Computed values

- monoclinic HfO2(001) on amorphous SiO2, Hf atom (bonded to 1 H at 2.06 Å and 7 O at 2.08 to 2.48 Å; bonded to the added H; 4.0 Å into the monoclinic HfO2 from the interface) at interstitial H (charge -1; 4.2 Å into the monoclinic HfO2 from the interface) in a stack: HSE (remark: one small model of the interface) net charge on Hf from ground-state IAO population analysis 1.48 e